Computed values

We ran AM05 on an Au_Ag center in cubic PtAg₃ [Pm3̄m] (substituted fraction x = 1/24) (remark: doubtful: it includes the strain energy of another functional's geometry) and found that its substitution energy is -0.10 eV. When a Pb_In center (site 1 of 4) in monoclinic In₄Ga₄Se₇Te [Pm] (substituted fraction x = 1/8) is calculated with GAM (remark: doubtful), the net spin moment of the cell is 0.185 μB and the largest spin moment on one atom is 0.030 μB. We ran HSE03 on the (101̄0) surface plane of trigonal Y₃Sb₂S [P3̄m1] (3.6 Å thin film) and found that its density of states within about 0.2 eV of the Fermi level is 0.692 states/eV per atom. We ran DFT (PBEsol) on an Al_Mn[0] center (next to 6 Mn) in trigonal Hf₃Mn₈Al [P3m1] (calculated in a cell of 36 atoms) and found that its density of states within about 0.4 eV of the Fermi level is 1.138 states/eV per atom and its spin polarisation near the Fermi level is 0.93 %. When cubic Fe₁₂PdPt₃ [Im3̄m] is calculated with MACE-MPA-0 (machine-learned potential), the shear modulus (Hill average) is 45.29 GPa, the Young's modulus (Hill average) is 124.2 GPa, the highest zone-centre vibration of the computed cell is 207.6 cm⁻¹, the energy of mixing from Fe3Pt and Fe3Pd in the Pm-3m structure is 1.322 meV/atom and the Poisson's ratio (Hill average) is 0.371. When a V_Mo[0] center (site 2 of 2) in rhombohedral ZrMoN₂ [R3̄] (calculated in a cell of 48 atoms) is calculated with DFT (r2SCAN), the mean outward shift of the defect site's first shell of neighbours is 0.117 Å. When an As_Fe[0] center in tetragonal FeZrAs₂ [P4/nmm] (pure-element reservoirs, 32-atom supercell) is calculated with DFT (PBEsol), the formation energy is 2.66 eV. We ran mBEEF on a W_Mo center (4-fold site) in rhombohedral MoRuCoSi₃ [R3m] (substituted fraction x = 1/6) (remark: doubtful: it includes the strain energy of another functional's geometry) and found that its substitution energy is 0.33 eV.